Computed values

a bilayer of WSSe (Se-W-S from the bottom) on MoSSe (Se-Mo-S from the bottom) with its upper layer shifted 5/12 of the cell's long diagonal from AbA AcA stacking, sites lettered from the bottom, anions in capitals, strained to a common lattice, AbA BaB is at 1/3 by r2SCAN+rVV10 (remark: not checked against measurements) -> E − E(AbA BaB) 9.96 meV per unit cell, interlayer distance between facing atomic planes 3.248 angstrom, electrostatic potential of the top vacuum region relative to the bottom one -1349.2 mV
a bilayer of H-MoSTe (Te-Mo-S from the bottom) on WSe2 midway between AbA BaB and AbA CbC stacking, sites lettered from the bottom, anions in capitals, strained to a common lattice by optB86b-vdW (remark: not checked against measurements; sensitive to the choice of valence shells) -> E − E(AbA BaB) 32.32 meV per unit cell, interlayer distance between facing atomic planes 3.530 angstrom
antiparallel bilayer of MoSe2 on WSe2 in AbA AcA stacking, sites lettered from the bottom, anions in capitals, strained to a common lattice by r2SCAN+rVV10 (remark: not checked against measurements) -> E − E(AbA BaB) 72.65 meV per unit cell, interlayer distance between facing atomic planes 3.854 angstrom, electrostatic potential of the top vacuum region relative to the bottom one -16.8 mV
AbA-CbC-stacked bilayer of Janus MoSSe (Se-Mo-S, bottom to top) on WSe2, sites lettered from the bottom, anions in capitals, strained to a common lattice by DFT (LDA) (remark: not checked against measurements) -> E − E(AbA BaB) 39.23 meV per unit cell, interlayer distance between facing atomic planes 3.263 angstrom, electrostatic potential of the top vacuum region relative to the bottom one -740.5 mV, interlayer shear mode (SM) frequency for rigid layers 9.7 1/cm, rigid-layer breathing mode frequency 24.3 1/cm
bilayer of WSSe (Se-W-S from the bottom) on WSSe (S-W-Se from the bottom) in AbA CbC stacking, sites lettered from the bottom, anions in capitals by rev-vdW-DF2 (remark: not checked against measurements; sensitive to the choice of valence shells) -> E − E(AbA BaB) 30.80 meV per unit cell, interlayer distance between facing atomic planes 3.363 angstrom
bilayer of MoSSe (Se-Mo-S from the bottom) on MoSe2 midway between AbA BaB and AbA CbC stacking, sites lettered from the bottom, anions in capitals, strained to a common lattice by HSE06-D3(BJ) on r2SCAN+rVV10 geometries (remark: not checked against measurements; sensitive to the layer spacing, which this method didn't relax) -> E − E(AbA BaB) 39.76 meV per unit cell
antiparallel bilayer of MoS2 midway between AbA BaB and AbA CbC stacking, sites lettered from the bottom, anions in capitals by DFT (LDA) (remark: not checked against measurements) -> E − E(AbA BaB) 27.38 meV per unit cell, interlayer distance between facing atomic planes 3.084 angstrom
antiparallel bilayer of H-WTe2 on H-MoTe2 midway between AbA BaB and AbA CbC stacking, sites lettered from the bottom, anions in capitals, strained to a common lattice by rev-vdW-DF2 (remark: not checked against measurements; sensitive to the choice of valence shells) -> E − E(AbA BaB) 42.29 meV per unit cell, interlayer distance between facing atomic planes 3.630 angstrom